HSE06 hybrid DFT predicts that Cd on Ga's site next to In on Ga's site in wurtzite GaN (space group P63mc) (charge +1, spin 1, about C1 symmetry, nucleus: Ga with 4 N at 1.93 to 1.94 Å, 3.89 Å from the atom with the most spin) (remark: the isotropic part lacks core polarization) has an isotropic ⁶⁹Ga hyperfine coupling a of -43.5 MHz and an axial ⁶⁹Ga hyperfine coupling b (A∥ = a + 2b) of 0.82 MHz.